At the optB88-vdW level, triclinic ZnCdAl2Cl8 in #1 (remark: doubtful: it includes the strain energy of another functional's geometry) shows a ΔE_mix vs. P-1 CdAlCl4 and P-1 ZnAlCl4 of -2.168 meV/atom.